Simulation summary

We ran DFT (r2SCAN) on B2 CoAl (Pm-3m) (+3.6% shear strain between [110] and [001]) and found that its mean distance to the closest neighbouring atom is 2.404 angstrom, its minimum first-shell coordination distance d_min of Al is 2.404 angstrom and its distance from aluminum to the furthest atom in its first coordination sphere is 2.487 angstrom.

When tetragonal Ag3 Pt1 Zn4 (P4/mmm, No. 123) is calculated with DFT-PBEsol, the K_0 is 129 GPa.

When orthorhombic Hf1 O4 Zr1 (Cmmm, No. 65) is calculated with DFT-PBEsol, the frequency of the lowest Γ-point optical mode (negative values denote imaginary frequencies) is 109.8 1/cm, the orientation-averaged phonon thermal conductivity at 300 K is 18.76 W/mK and the mean phonon thermal conductivity κ_ph at 300 K, excluding phonon-isotope scattering is 18.93 W/mK.

When monoclinic C1 In3 N3 Si1 (Pm, No. 6) (on the lattice of Ga3SiCN3) is calculated with DFT-PBEsol, the calculated bandgap energy is 1.64 eV.